| formula | space group | method | shear modulus [GPa] | Young's modulus (Y) [GPa] | measured |
|---|---|---|---|---|---|
| monoclinic MgSn24S53 | Cm | r2SCAN+rVV10 | 17 | 42 | - |
| tetragonal Co5AlSi2 | P4/mmm | DFT-PBEsol | 118 | 301 | - |
| Cu2BeSiTe4 | I-42m | r2SCAN+rVV10 | 32 | 81 | - |
| Ruddlesden–Popper Sr3V2O7 | - | r2SCAN+U | 77 | 197 | - |
| BC2N | R3m | DFT-r2SCAN | 462 | 1006 | BC2N (cubic (c-BC2N)): shear modulus 238 GPa (polycrystal, nanostructure, nanocrystalline, Brillouin scattering) |
| Te2O4I | P-1 | r2SCAN+rVV10 | 7 | 18 | - |
| tetragonal MnCoAl2 | P4/mmm | DFT-r2SCAN | 101 | 235 | - |
| tetragonal MnFe4N5 | I-4m2 | DFT-r2SCAN | 57 | 152 | - |
| hexagonal Mn2B5 | P63/mmc | DFT-PBEsol | 248 | 583 | - |
| monoclinic Ba3Mg4Cd2Bi6 | C2/m | DFT-r2SCAN | 22 | 55 | - |
| monoclinic Ba2Sr2MnFeTa2O12 | C2/m | DFT-r2SCAN | 88 | 223 | - |
| full-Heusler Fe2NbAl | Fm-3m | DFT-r2SCAN | 148 | 365 | - |